Computed values

crystal  symmetry  system  theory  δ_IS (Ru, rel. to Ru metal) [mm/s]  e²qQ for Ru [mm/s]
Hf3 Mn1 Ru2  P4/mmm, tetragonal  99Ru nuclear gamma resonance (NGR) spectrum  DFT-r2SCAN  -0.07  0.03